Task: estimate the HSE06+D3 result for SmGaTe2 (P21/m).
Answer: volume 26.0 Å³ per atom

Task: estimate the the study of doping limits (r2SCAN, against HSE06's band edges) result for orthorhombic Mg<sub>2</sub>O<sub>3</sub>Zn (Cmc2<sub>1</sub>).
Answer: n-type doping limit below the conduction-band bottom -0.80 eV and p-type doping limit above the valence-band top 0.21 eV

Q: What does the study of adsorption in HSE06+D4 (starting from r2SCAN's structures) give for the (101) surface of PrRhAl (Pnma)?
A: The adsorption energy of Cl by HSE06+D4 is -2.57 eV.

Q: What does r2SCAN+U give for monoclinic O<sub>5</sub>SbV (C2/c)?
A: The net magnetic moment is 0.00 μB per atom.

Task: estimate the r²SCAN result for triclinic CrLi<sub>16</sub>S<sub>32</sub>Tl<sub>15</sub>Zn<sub>16</sub> (P1).
Answer: formation energy -0.93 eV per atom

Task: estimate the r2SCAN+rVV10 result for orthorhombic BMn<sub>2</sub>W (Cmcm).
Answer: largest atomic moment 1.83 μB, magnetisation 0.00 T, size of the spin polarisation at Fermi level 0.00 % and lead of parallel spins over the best other order -41 meV per magnetic atom

Task: estimate the r²SCAN result for hexagonal WSi2 (P6222).
Answer: net magnetic moment 0.00 μB per atom

Q: What does HSE give for BiMg4Al3Cr4S16 (P2/m)?
A: The computed band gap is 1.60 eV.

Q: What does HSE give for orthorhombic BaMn<sub>2</sub>O<sub>4</sub> (Pbcm)?
A: The computed least direct gap is 4.07 eV.

Task: estimate the r²SCAN result for hexagonal Li<sub>5</sub>MgPb<sub>3</sub> (P6<sub>3</sub>/mcm).
Answer: formation energy -0.32 eV per atom

Task: estimate the r2SCAN, against HSE06's band edges result for F in an interstitial position (F<sub>i</sub>) in monoclinic Al<sub>2</sub>O<sub>7</sub>Si<sub>2</sub> (C2/c).
Answer: defect's donor level, below the conduction-band bottom 5.74 eV, defect's acceptor level, above the valence-band top 1.93 eV and defect's deepest level, from the nearer band edge 1.93 eV

Q: What does r²SCAN give for hexagonal CuPb<sub>3</sub>Zr<sub>5</sub> (10-10) (P6<sub>3</sub>/mcm)?
A: The work function is 4.29 eV.

Q: What does BEEF-vdW, on RPBE's structures give for the (0001) surface of Pt3Se4 (R-3m)?
A: The adsorption energy of O by BEEF-vdW is 1.91 eV, the adsorption energy of OOH by BEEF-vdW is 4.16 eV and the adsorption energy of O less that of OOH by BEEF-vdW is -2.25 eV.

Experimentally, Cd4SiSe6 (Cc) has a band gap of 1.95 eV (monoclinic) and a density of 5.543 g/cm³ (monoclinic, calculated from X-ray cell).
Task: estimate the HSE result for Cd4SiSe6 (Cc).
Answer: computed least direct gap 1.78 eV, computed band gap with spin-orbit coupling 1.73 eV, density 5.33 g/cm³ and energy above competing phases 12 meV/atom

Task: estimate the r2SCAN+rVV10 result for Cd4TeSe3 (P-43m).
Answer: bulk modulus 51 GPa

Q: What does r2SCAN+U give for V3O7 (C2/c)?
A: The swelling on filling with Li is 4.1 %, the mean voltage on filling with Li is 2.99 V, the energy above rivals once filled with Li is 40 meV per atom, the Li atoms taken up per formula unit is 0.67 and the mean binding energy of Li in the voids is 2.99 eV.